Computed values

According to harmonic transition-state theory on rev-vdW-DF2, the reaction H2* + F* → HF* + H* on Mo/N-terminated β-Mo2N(001) (remark: this method missed its lab check on barriers) has a log10(k_f/s⁻¹) at 200 °C, per site at unit coverages of 1.6, a log10(k_f/s⁻¹) at 300 °C, per site at unit coverages of 3.8, a log10(k_f/s⁻¹) at 400 °C, per site at unit coverages of 5.3 and a log10 of the reverse rate constant in s⁻¹ at 300 °C, per site at unit coverages of 11.8.
According to DFT (r2SCAN), an In atom (bonded to 6 O; to 5 O without the defect; 3.53 Å from the defect) at an O vacancy holding two H (charge 0; as two H on metals; the missing O was bonded to 4 In; nearest metals In at 2.1 Å, In at 2.1 Å, In at 2.3 Å, In at 2.5 Å and In at 3.5 Å) in amorphous In-Zn oxide (In:Zn = 1:1) (remark: not checked against measurements; a learned potential made the glass; includes a lasting rearrangement of the glass; with the core hole its sign may differ) has an initial-state In 1s core-level binding energy shift relative to the In average in the defect-free film of 0.12 eV and an initial-state In 1s core-level binding energy shift relative to the same atom in the defect-free structure of -0.12 eV.
According to ωB97X-D3(BJ), the gas-phase reaction SiCl(CH3)3 + SiH3OH → Si(CH3)3(OSiH3) + HCl (second reactant: a molecular model of a lone silanol, in its smallest model; surface modeled: silica) has a Δ_rS(298 K, 1 bar) of -4.1 J/(mol K) and a change in zero-point energy on reaction of -8.4 kJ/mol.
At the r²SCAN+rVV10 level, a metal-ferroelectric-metal stack of (001)-oriented P4mm BaTiO3 and Cr(001) electrodes at zero bias (17 cation planes thick, ending in BaO, bcc Cr strained to fit the film, abrupt single-domain model, polarity named as it started, at the interface that the polarization points away from) (remark: not checked against measurements; the film lost most of its polarization as it relaxed) shows an interplanar distance from the film's interfacial cation layer to the nearest electrode plane of 2.53 angstrom, an intralayer buckling of the electrode's 1st layer of 0.40 angstrom, an areal charge density σ of the nearer electrode half from Bader analysis of 2.09 e/nm², an average atoms-in-molecules (AIM) charge q(O) of the film's outermost oxygen of -1.25 e and a max. height of film O above the film's terminating cation layer of 0.57 angstrom.
According to HSE06 + Boltzmann transport with a constant relaxation time, Na2PdH2 (I4/mmm) (at the r2SCAN equilibrium geometry) (remark: the same calculation in r2SCAN missed its lab check on Hall coefficients for a constant mean free path; so anisotropic that a polycrystal's value can lie far from the mean) has a weak-field ordinary Hall coefficient at 295 K with the magnetic field along the a axis of -157 ×10⁻¹⁰ m³/C, an ordinary part of the weak-field Hall coefficient at 295 K for H//c (R_H < 0 if electron-like) of -7.24 ×10⁻¹⁰ m³/C and an ordinary Hall coefficient R_0 in the weak-field limit at 295 K, averaged over directions (negative for electron-like carriers) of -107 ×10⁻¹⁰ m³/C.
According to ωB97M-V/C-PCM//B3LYP-D4, the aqueous cleavage of the Si-N bond of Si(NH2)2-NH in the ring Si(NH2)2NH(SiH2NH)2 (a cluster model of silicon nitride) by HF2⁻ (3 further explicit waters, etchant at 1 mol/L, associative path) (remark: this method missed its lab check) has a relative Gibbs energy of the pre-reactive complex (25 °C, separated reactants as zero) of 37.3 kJ/mol, a first transition-state free energy referenced to the reactants at infinite separation (silicon–fluorine bond formation, 25 °C) of 53.5 kJ/mol, a relative Gibbs energy of intermediate 1 (adduct, 25 °C, separated reactants = 0) of 15.9 kJ/mol, a ΔG(IM2) relative to isolated reactants (adduct, T = 25 °C) of 57.5 kJ/mol, a Gibbs free energy of the third intermediate (adduct) relative to the separated reactants at 25 °C of 28.7 kJ/mol and a TS4 Gibbs energy ΔG referenced to the separate reactants at 25 °C (Si–N bond rupture) of 31.9 kJ/mol.
At the r²SCAN on r²SCAN+rVV10 geometries level, intact adsorbed TiCl4 on Mo(110) surface with a 1/2 ML (2×1) oxygen overlayer in threefold sites (surface coverage 0.89 nm⁻²) (remark: partly dissociated, with a bond stretched by over 18%; at best metastable, as a reacted form is lower) shows a work function of the adsorbate-covered surface of 5.53 eV.
At the RPBE//rev-vdW-DF2 level, Ti(NH3)I2(ads) on TiN(100) with N/Ti termination (remark: the same calculation in rev-vdW-DF2 missed its lab check) shows a formation energy ΔE_f with respect to solid titanium and gaseous HI, NH3 and H2 of -3.19 eV.
At the r²SCAN with a full core hole level, an O atom (of a hydroxyl; neighbours Zn at 1.94 Å (which has 5 O), In at 2.11 Å (5 O); H at 1.017 Å; 1.02 Å from the defect) at interstitial H (charge +1; as a hydroxyl; nearest metals Zn at 2.3 Å, In at 2.4 Å, Ga at 2.5 Å, Zn at 2.7 Å and In at 3.0 Å) in amorphous mixed oxide of indium, gallium and zinc in the atomic proportions 4:2:3 (remark: such values missed their lab check; a learned potential made the glass; includes a lasting rearrangement of the glass) shows an O K-edge NEXAFS onset shift referenced to the same atom without the defect of 0.93 eV and an O K-edge absorption centroid shift relative to the same atom without the defect of 1.00 eV.
According to scalar-relativistic r²SCAN, the Y–Xe pair (neutral atoms, isolated) (lowest electronic state located, positive if the negative end points away from Xe) has a dipole moment with the atoms 3.75 Å apart of 1.35 D.
At the PW6B95-D3(BJ)//ωB97X-D3(BJ) level, the gas-phase reaction HfCl4 + Si(NH2)4 → Hf(NHSi(NH2)3)Cl3 + HCl (second reactant: a molecular model of an amino group; surface modeled: silicon nitride) (remark: not checked against measurements; the pair has a much lower bound form, so the molecule may stay on the site instead; the new group bends back onto the metal, which a surface may not allow) shows an enthalpy of reaction at 298 K of -4.9 kJ/mol.
According to r²SCAN + T-matrix and Boltzmann transport, interstitial F in 3C-SiC (F-43m) (charge +1, no free-carrier scattering, 1e20 defects/cm³) (remark: this method missed its lab check on dopants that give free carriers; the defect's scattering is probably a little low; rough, as an atom is too loosely held to be harmonic) has an avg. phonon-defect scattering rate (ΔIFC only, f = 2 THz) of 0.036 ns⁻¹, an avg. phonon-defect scattering rate (ΔIFC only, f = 3 THz) of 0.24 ns⁻¹, an avg. phonon-defect scattering rate (ΔIFC only, f = 4 THz) of 1.3 ns⁻¹, an avg. phonon-defect scattering rate (ΔIFC only, f = 6 THz) of 85 ns⁻¹, an avg. phonon-defect scattering rate (ΔIFC only, f = 8 THz) of 90 ns⁻¹ and an avg. phonon-defect scattering rate (ΔIFC only, f = 12 THz) of 55 ns⁻¹.
According to ωB97M-V without VV10//ωB97X-D3(BJ), gaseous CoCp (name: (cyclopentadienyl)cobalt) (remark: not checked against measurements) has a mean static electronic polarisability of 11.5 Å^3.
According to HSE06 on r²SCAN geometries, hexagonal SiC (4H, P6₃mc) with 3.0×10²¹ Sb atoms/cm³ occupying 6.25% of the Si positions (ordered array of neutral impurities on quasi-cubic (k) sites, 4 nearest-neighbor C, pure host's r2SCAN lattice, local symmetry 3m, spin-orbit coupling neglected) (remark: not checked against measurements; another form is close in energy, and other methods may prefer it) has a Fermi level relative to the conduction band minimum of the undoped host at the same electron concentration with a jellium background of 0.561 eV.
According to ωB97X-D3(BJ), gaseous SnHF2 (name: difluorohydridotin) has a harmonic wavenumber of normal mode 1 of 6 in order of increasing frequency of 177 cm^-1, a harmonic wavenumber of normal mode 2 of 6 in order of increasing frequency of 488 cm^-1, a harmonic wavenumber of normal mode 3 of 6 in order of increasing frequency of 509 cm^-1, a harmonic wavenumber of normal mode 4 of 6 in order of increasing frequency of 618 cm^-1, a harmonic wavenumber of normal mode 5 of 6 in order of increasing frequency of 623 cm^-1 and a harmonic wavenumber of normal mode 6 of 6 in order of increasing frequency of 1773 cm^-1.
At the HSE06 on r²SCAN geometries level, an O atom (neighbours Ga at 1.87 Å (which has 3 O), Ga at 1.97 Å (5 O), Zn at 2.06 Å (4 O), Zn at 2.35 Å (4 O); 2.5 Å from the defect) at an O vacancy (charge +1; the missing O was bonded to 2 Ga and 1 Zn; nearest metals Ga at 1.6 Å, Zn at 2.2 Å, Ga at 2.7 Å, Zn at 2.9 Å and Ga at 3.4 Å) in amorphous In-Ga-Zn oxide (In:Ga:Zn = 2:1:2) (remark: a learned potential made the glass; this form is never the stable one in HSE06) shows an integrated s spin density within the atom's PAW sphere of 0.006 electrons and a p-orbital spin population in the atom's PAW sphere of 0.043 electrons.
At the r²SCAN + T-matrix and Boltzmann transport level, a Zn_Al center in zinc-blende AlSb (-1 charge state, 1 × 10²⁰ defects per cm³, at 300 K within the relaxation time approximation, excluding scattering by free carriers) (remark: this method missed its lab check on dopants that give free carriers; the defect's scattering is probably a little low) shows a phonon frequency at 50% cumulative lattice thermal conductivity of 1.5 THz and a phonon mean free path at 50% cumulative thermal conductivity of 280 nm.
At the r²SCAN+rVV10 level, t-Hf0.5Zr0.5O2:Er (P42/nmc) with 6.25% Er on the cation sublattice and 1.56% charge-compensating V_O on the O sublattice (in-plane cell vectors of the polar phase's (111) plane scaled by 0% biaxial strain, own orientation of lowest energy, one special quasi-random Hf15Zr15Er2O63 cell) shows an average effective coordination number of Er of 7.7, an average bond distance of Er to its bonded neighbors of 2.306 angstrom, an average effective coordination number of Hf of 6.6, an average bond distance of Hf to its bonded neighbors of 2.136 angstrom, an average effective coordination number of Zr of 6.8 and an average bond distance of Zr to its bonded neighbors of 2.159 angstrom.
At the PW6B95-D3(BJ)//ωB97X-D3(BJ) level, gaseous Mo(CH3)I3 (remark: the singlet is spin-contaminated, so the true gap may be twice this) shows a singlet–triplet gap (E_S − E_T) of 33.5 kJ/mol.
According to r²SCAN+rVV10//rev-vdW-DF2, the reaction Ru(PhEt)(chd)* → Ru(chd)* + PhEt* on Ru(10-15) (PhEt: ethylbenzene, chd: 1,3-cyclohexadiene) (remark: the same calculation in rev-vdW-DF2 missed its lab check; a bond is so stretched that an adsorbate may be little more than its pieces; the barrier may be too low, as DFT didn't follow the whole path) has an E_TS − E_IS, with the adsorbed reactant as initial state of 0.16 eV.
According to DFT (r2SCAN), a Ga atom (bonded to 4 O at 1.80 to 1.88 Å) (the 2nd highest in coupling of 3 such) in InGaZnO4 in the amorphous phase (sample 3, generated by quenching, no defect introduced) (remark: such values missed their lab check; a learned potential made the glass) has a NQCC C_Q for Ga-71 of 16.5 MHz and a η (EFG) of 0.85.
According to optB88-vdW//rev-vdW-DF2, the reaction Al(CH3CH(CH2)CH3)3Cl* + Cu* → Al(CH3CH(CH2)CH3)2Cl* + Cu(CH3CH(CH2)CH3)* on Al-terminated θ-CuAl2(001) (remark: this method puts whole depositions too far uphill; the surface itself rearranges) has a reaction energy at infinite separation of the adsorbed species of -0.25 eV.
According to LAK, TlMo6S8 (R-3) (at the r2SCAN equilibrium geometry) has a G/A (ballistic) across (0001) of 0.187 ×10¹⁵ S/m², a G/A (ballistic) across (10-10) of 0.189 ×10¹⁵ S/m², a G/A (ballistic) across (11-20) of 0.188 ×10¹⁵ S/m² and a G/A (ballistic) across (10-11) of 0.190 ×10¹⁵ S/m².
At the rev-vdW-DF2//r²SCAN+rVV10 level, initially bare amorphous HfO2, after replacing 7.5 O per nm² by S (1.20 nm² cell) (remark: a rebuilt layer, which a real surface needn't reach; one patch of a glass that a learned potential made; the slab may be too thin) shows a vacuum level offset between the modified and unmodified surfaces (modified minus unmodified), referenced to the bulk-like region of the slab of 0.97 eV.